- CsKSe (P4/nmm, no. 129): evGW0@r2SCAN theoretical bandgap energy 3.35 eV
- Ca3N3Ta(001) (Cmcm, no. 63), 10.2 Å film: hybrid DFT (HSE06) theoretical bandgap energy 1.14 eV
- SeTaTe (P3m1, no. 156): HSE06+D3(BJ) theoretical bandgap energy 0.00 eV
- BaLaTe2 (R-3m), (11-20) surface, 7.0 Å film: DFT-PBEsol theoretical bandgap energy 0.00 eV
- ordered Sn0.4Ge0.6S0.4Se0.6(010) (Cm, no. 8), 4.0 Å film: DFT-PBEsol theoretical bandgap energy 1.07 eV
- CaLa2As2 (P4/mbm), (100) surface, 4.0 Å film: r2SCAN+D3(BJ) theoretical bandgap energy 0.00 eV
- Bi3Pd2Sr2(100) (C2/m, no. 12), 5.3 Å film: v2-sregTM theoretical bandgap energy 0.00 eV
- CrNPdW2 (P4/mmm, no. 123): hybrid DFT (HSE06) theoretical bandgap energy 0.00 eV
- zinc monoselenide(11-20) (R3m, no. 160), 8.0 Å film: hybrid DFT (HSE06) theoretical bandgap energy 3.06 eV [expt.: ZnSe (F-43m): band gap 2.7 eV (p-type)]
- VMo4Si3, (101) film, about 11 Å thick (on the ordered crystal's own axes), with Nb for the outermost Mo: HISS theoretical bandgap energy 0.00 eV
- Ca2MgPd2(100) (Immm, no. 71), 8.6 Å film: mBEEF theoretical bandgap energy 0.00 eV
- V3Rh2 (I4/mmm), (101) surface, 8.6 Å film: HISS theoretical bandgap energy 0.00 eV
- CaGaGePd2(100) (P4/nmm, no. 129), 8.3 Å film: hybrid DFT (HSE06) theoretical bandgap energy 0.00 eV
- Mg2AuAg (Fm-3m), (110) surface, 6.9 Å film: HSEsol theoretical bandgap energy 0.00 eV
- CsKZn2As2 (P-3m1): hybrid DFT (HSE06) theoretical bandgap energy 1.04 eV
- CuHfZn(11-20) (P-6m2, no. 187), 12.8 Å film: hybrid DFT (HSE06) theoretical bandgap energy 0.00 eV
- Co2FePt(100) (I-4m2, no. 119), 7.2 Å film: HISS theoretical bandgap energy 0.00 eV
- GeHfV(100) (P4/nmm, no. 129), 3.7 Å film: DFT-PBEsol theoretical bandgap energy 0.00 eV
- CuGa2Te4(101) (I-42m, no. 121), 5.2 Å film: DFT (r2SCAN) theoretical bandgap energy 0.00 eV
- CoCuSn4(101) (P4/mmm, no. 123), 14.4 Å film: hybrid DFT (HSE06) theoretical bandgap energy 0.00 eV
- Sc2Co2Si (Immm): hybrid DFT (HSE06) theoretical bandgap energy 0.00 eV
- Sr2HfBiO6 (C2/m): DFT (r2SCAN) theoretical bandgap energy 0.00 eV
- CoH3Lu(100) (Cmcm, no. 63), 7.1 Å film: hybrid DFT (HSE06) theoretical bandgap energy 0.71 eV
- NOTi4 (I41md, no. 109): hybrid DFT (HSE06) theoretical bandgap energy 0.00 eV